Simulation summary

Crystal	Space group	Method	Result
Cs6Au2Br3Cl	C2/m	r2SCAN + spin-orbit coupling	valence spin splitting 0.00 meV; valence spin splitting coefficient α 0.00 eV Å; conduction spin splitting 0.00 meV; conduction spin splitting coefficient α 0.00 eV Å
cubic Zr3SnO8	P-43m, No. 215	r2SCAN + spin-orbit coupling	valence spin splitting 2 meV; conduction spin splitting 0.00 meV